DFT results

## Ca₂O₅Sc₂ in C2/m
r2SCAN meta-GGA results
ΔEf: -3.5 eV/atom

## BeBr2 in Pca21
rev-vdW-DF2 results
calculated VBM–CBM gap: 4.4 eV

## Bi₂CrS₄ in C2/m
r2SCAN+rVV10 results
calculated lowest direct bandgap: 1.15 eV

## O₅Ru₂Y in Pnma
r2SCAN meta-GGA results
highest magnetic moment on any atom: 0.28 μB
spontaneous magnetization: 0.00 T
magnitude of the spin polarization at the Fermi level: 0.00 %
E(lowest non-FM order) − E(FM): -7.9 meV per magnetic atom

## Ni2MoO4 in Fd-3m
r2SCAN+U results
modulus of rigidity (G): 54 GPa
Young modulus: 147 GPa

## As₂BaO₅Pt in Pnma
r2SCAN meta-GGA results
average volume per atom: 17 Å³/atom

## Cd₄GeTe₆ in Cc
HSE06+D3 results
ΔEf: -0.3 eV/atom

## Al₂FeGe in Immm
r2SCAN meta-GGA results
ΔEf: 0.0 eV/atom

## CaFe₂La₃N₆P₂Ti₂ in P4mm, j: 0.94, double counting: fixed, bands: pbesol, kelvin: 600
PBEsol+DMFT at 600 K with J = 0.94 eV and a fixed double counting, paramagnetic results
energy gap from paramagnetic DMFT: 0.0 eV
effective mass enhancement from dynamical mean-field theory: 1.73
γ_DMFT per f.u.: 22.2 mJ/(mol K²)
maximum persistent local magnetic moment along one axis in the paramagnetic state (DMFT): 0.90 μB
maximum instantaneous local moment along a single axis (DMFT): 2.04 μB

## ReSc₂ in R3̄m
r2SCAN meta-GGA results
remark: the magnetic order is undecided
highest magnetic moment on any atom: 0.57 μB
spontaneous magnetization: 0.00 T
magnitude of the spin polarization at the Fermi level: 0.00 %
E(lowest non-FM order) − E(FM): -1 meV per magnetic atom

## CaCrO₂ in P4/mmm
r2SCAN+U results
highest magnetic moment on any atom: 2.74 μB
spontaneous magnetization: 0.00 T
E(lowest non-FM order) − E(FM): -373 meV per magnetic atom

## Au2IrWSe6 in P21/m, no spin
r2SCAN+rVV10 results
calculated VBM–CBM gap: 0.0 eV

## PdTiO4 in I-4m2
r2SCANh results
calculated lowest direct bandgap: 0.95 eV
bandgap calculated with spin–orbit coupling (SOC): 0.72 eV
calculated density: 5.19 g/cm3
energy above the convex hull of competing phases: 152 meV atom⁻¹

## Os₃Ti₃V₂(134̄1) surface in R3̄m
r2SCAN meta-GGA results
γ_surf: 3.2 J m⁻²

## CaSe₃Zr in P2₁/m
r2SCAN meta-GGA results
ΔEf: -1.8 eV/atom

## P₂ReRh in C2/m
r2SCAN+rVV10 results
ΔEf: -0.5 eV/atom